At the DD-RSH-CAM with spin-orbit coupling level, ilmenite NaBiO3 [R-3] shows a calculated minimum direct energy gap less the fundamental gap with the dielectric-dependent range-separated hybrid DD-RSH-CAM of 0.08 eV.

According to DFT (r2SCAN), rhombohedral Ba3La4O9 [R3, #146] has an atomic volume of 19.8 A^3/atom.